Calculated properties

crystal  space group  case  functional  remark  result
4H-silicon carbide  -  F-on-C substitution, 4H polytype, hexagonal (h) C site, charge -1, F relaxed off the site, no free-carrier scattering, 1e20 defects/cm³  HSE06 (partly with r2SCAN force constants) + T-matrix and Boltzmann transport  the same calculation in r2SCAN missed its lab check on dopants that give free carriers; the defect's scattering is probably a little low; from a small supercell, whose images affect the defect strongly  mode-averaged phonon-defect scattering rate at ν = 2 THz 0.67 ns⁻¹; mode-averaged phonon-defect scattering rate at ν = 3 THz 4.8 ns⁻¹; mode-averaged phonon-defect scattering rate at ν = 4 THz 45 ns⁻¹; mode-averaged phonon-defect scattering rate at ν = 6 THz 170 ns⁻¹; mode-averaged phonon-defect scattering rate at ν = 8 THz 170 ns⁻¹; mode-averaged phonon-defect scattering rate at ν = 12 THz 130 ns⁻¹
alpha-Ga2O3  R-3c  As on O's site, charge -1, no free-carrier scattering, 1e20 defects/cm³  r2SCAN + T-matrix and Boltzmann transport  this method missed its lab check on dopants that give free carriers; the defect's scattering is probably a little low  mode-averaged phonon-defect scattering rate at ν = 1.5 THz 20 ns⁻¹; mode-averaged phonon-defect scattering rate at ν = 2 THz 200 ns⁻¹; mode-averaged phonon-defect scattering rate at ν = 3 THz 200 ns⁻¹; mode-averaged phonon-defect scattering rate at ν = 4 THz 150 ns⁻¹; mode-averaged phonon-defect scattering rate at ν = 6 THz 150 ns⁻¹; mode-averaged phonon-defect scattering rate at ν = 8 THz 190 ns⁻¹
wurtzite AlN  P63mc  interstitial Si, charge +4, no free-carrier scattering, 1e20 defects/cm³  HSE06 (partly with r2SCAN force constants) + T-matrix and Boltzmann transport  the same calculation in r2SCAN missed its lab check on dopants that give free carriers; the defect's scattering is probably a little low; rough, as an atom is too loosely held to be harmonic  mode-averaged phonon-defect scattering rate at ν = 2 THz 8.7 ns⁻¹; mode-averaged phonon-defect scattering rate at ν = 3 THz 15 ns⁻¹; mode-averaged phonon-defect scattering rate at ν = 4 THz 120 ns⁻¹; mode-averaged phonon-defect scattering rate at ν = 6 THz 160 ns⁻¹; mode-averaged phonon-defect scattering rate at ν = 8 THz 190 ns⁻¹; mode-averaged phonon-defect scattering rate at ν = 12 THz 290 ns⁻¹